{"formula": "gas-phase oxidative-addition pathway from Pt(CH3)2(CO)2 + HI to PtH(CH3)2I(CO)2", "xc": "ωB97M-V//ωB97X-D3(BJ)", "remark": "this method missed its lab check on transition metals' reaction enthalpies; the path may end in a higher isomer of the product", "reaction enthalpy at 298 K [kJ/mol]": -17.9, "Gibbs energy of reaction at 100 °C and 1 bar [kJ/mol]": 38.1, "Gibbs energy of reaction at 200 °C and 1 bar [kJ/mol]": 53.5, "Gibbs energy of reaction at 300 °C and 1 bar [kJ/mol]": 68.9, "Gibbs energy of reaction at 400 °C and 1 bar [kJ/mol]": 84.2}
{"formula": "amorphous Ga2O3 (a-Ga2O3)", "case": "Ga atom (neighbours O at 1.82, 1.85, 1.88 and 1.97 Å; nearest metal Ga at 2.82 Å; 2.32 Å from the defect) at an O vacancy (charge +2; the missing O was bonded to 4 Ga; nearest metals Ga at 2.1 Å, Ga at 2.1 Å, Ga at 2.3 Å, Ga at 2.4 Å and Ga at 3.1 Å)", "xc": "LAK ΔSCF on r2SCAN geometries", "remark": "not checked against measurements; a learned potential made the glass; without the cell's charged background, about 0.2 eV higher per unit of positive charge", "core-level Ga 2p binding-energy shift (relative to its element's mean in the defect-free film) [eV]": 0.78}
{"formula": "heavily doped InGaZnO4 (R3m) in which 1.4×10²¹ scandium atoms per cm³ replace 11.1% of the zinc atoms", "case": "layered Ga/Zn ordering, periodically repeated neutral impurities, r2SCAN lattice of the pure host crystal, spin-orbit coupling not included", "xc": "HSE06 on r2SCAN geometries", "remark": "this method missed its lab check", "Fermi level above the valence band edge [eV]": 4.366, "rise of the absorption edge [eV]": 1.383, "optical effective mass of the electrons [m_e]": 0.449, "unscreened plasma energy [eV]": 2.05}
{"formula": "non-crystalline SiO2 with Si-CH3 groups at 4.1 per nm²", "case": "one impact of a neutral 15 eV Ar atom, 0° incidence, aimed 0.1 Å from the midpoint of the widest opening between the uppermost atoms, line of flight 1.83 Å from an O atom lying 1.7 Å beneath the top and 1.53 Å from another O atom lying 2.5 Å beneath the top, T_slab = 0 K, depths below the topmost host atom (negative above)", "xc": "r2SCAN molecular dynamics", "remark": "the total energy wasn't well conserved; one trajectory, not a mean; a learned potential made the glass", "kinetic energy of the slab (at 433.3 fs) [eV]": 3.72}
{"formula": "a regular O atom near the interface of amorphous Al2O3 on SnO(001)", "case": "2.7 Å into the amorphous Al2O3 from interface 1, total charge +1, reaction: O-H → H on another O, sought towards the channel's middle", "xc": "r2SCAN+rVV10", "remark": "one path at one site in one model; only H's modes are counted; not checked against measurements", "zero-point correction to the forward barrier (with hydrogen) [eV]": -0.139, "zero-point correction to the forward barrier (with deuterium) [eV]": -0.098, "zero-point correction to the reverse barrier (with hydrogen) [eV]": -0.111, "zero-point correction to the reverse barrier (with deuterium) [eV]": -0.078, "zero-point correction to the reaction energy (with hydrogen) [eV]": -0.028, "zero-point correction to the reaction energy (with deuterium) [eV]": -0.020}
{"formula": "antiparallel bilayer of CdI2-structured CaCl2 translating from AbC AcB to AbC BaC stacking", "case": "registry given bottom first, anions in caps", "xc": "rev-vdW-DF2", "remark": "the same calculation in r2SCAN+rVV10 missed its lab check", "width of a shear domain wall (Frenkel-Kontorova model) [nm]": 2.93}
{"formula": "one Ag atom on an otherwise adsorbate-free monoclinic HfO2(-111) slab", "xc": "HSE06//r2SCAN+rVV10", "remark": "the same calculation in r2SCAN+rVV10 missed its lab check on barriers", "hopping diffusion barrier in the easiest direction [eV]": 0.179, "hopping diffusion barrier in the second easiest direction [eV]": 0.204}
{"formula": "inward diffusion of O at the Si-terminated PtSi(011) surface", "case": "axes b < a < c, 1.3 O atoms/nm², from its most stable site up to 2.37 Å deep to that 2.37 to 4.73 Å deep", "xc": "r2SCAN+rVV10 on rescaled rev-vdW-DF2 geometries", "remark": "not checked against measurements; metastable, as a structure with a displaced host atom lies lower", "overall barrier (without zero-point energy) [eV]": 1.42}
{"formula": "hydroxylated (0001) surface of α-Al2O3 with a bridging OH density of 15.3 nm⁻²", "case": "Zr atom (in C7H11NZr; bonded to N and 5 C, and to 3 O of the surface) of the adsorbed product of the step O-H* + O-Zr(C5H5)(NMe2)2* → (O)2Zr(C5H5)(NMe2)* + HNMe2 (earlier: ZrCp(NMe2)3 binds at O-H and loses NMe2 as HNMe2), surface coverage 0.73 nm⁻²", "xc": "r2SCAN ΔSCF on r2SCAN+rVV10 geometries", "remark": "its lab check passed, but had no case like this; its calibration, in a metal, may not carry over; the product may have lower forms; less sure for a transition metal in a compound", "core-level Zr 3d5/2 binding energy (from the vacuum level of the adsorbate-free surface, calibrated to one measured line) [eV]": 185.49}
{"formula": "Si dangling bond back-bonded to three Si atoms near the HfSiO4/Si(001) interface", "case": "0.5 Å into the Si from interface 2, the lower (001) face of Si against HfSiO4, total charge 0, reaction: Si• + H2O → Si-OH + H", "xc": "DFT-HSE06", "remark": "one path at one site in one model; the released atom ends up bonded, not free; an end point may not be fully relaxed; more than one step, with one saddle converged; not checked against measurements", "reverse barrier [eV]": 1.11}
{"formula": "individual Cr atom on an uncovered TiC(100) substrate", "xc": "r2SCAN+rVV10", "remark": "this method missed its lab check on barriers", "hopping diffusion barrier in the easiest direction [eV]": 0.188}
{"formula": "uncoated TiN(100) substrate", "case": "ordered monolayer of the phosphonic acid C6H2F5O3P (R-PO(OH)2 → RPO3H* + ½ H2, R = pentafluorophenyl), 3.74 molecules/nm², 2 per cell", "xc": "BEEF-vdW on rev-vdW-DF2 geometries", "remark": "not checked against measurements", "reaction energy per molecule (from the uncoated surface and the gas, negative if favourable) [eV]": -2.89, "work function of the uncoated surface [eV]": 3.15}